At the r²SCAN level, CdSbP (I2_12_12_1) (with the lattice vectors of CdAsP) shows a calculated band gap of 0.45 eV.
At the HSE06 level, Be4MgSe4Te (Imm2) shows a calculated band gap of 2.04 eV.
At the HSE06 level, Ga3AlN3P (R3m) ((0001)-plane biaxial strain: +1%) shows a calculated band gap of 0.99 eV.
According to HISS+SOC, LuZrZn6 (P-6m2) has a calculated band gap of 0.00 eV.
At the HISS+SOC level, MoO2F2 (Pmc2_1) shows a calculated band gap of 4.60 eV.
At the LDA level, Cs2SrSn2S4 (C2/m) shows a calculated band gap of 0.82 eV.
According to HSE06, ScZn3AlO6 (R3m) has a calculated band gap of 3.90 eV.
At the BEEF-vdW level, ordered Ba0.5Ca0.5HgAl (P-3m1) shows a calculated band gap of 0.00 eV.
At the LDA level, Ca2AsH (P-3m1) shows a calculated band gap of 0.29 eV.
According to HSE06, CsRb2InBr2Cl2 (P2/m) has a calculated band gap of 4.28 eV.
According to r²SCANh, Hf2Ir2BiSb (P-4m2) has a calculated band gap of 1.02 eV.
According to HSE06+D3(BJ), TaNbAgCl12 (P1) has a calculated band gap of 0.00 eV.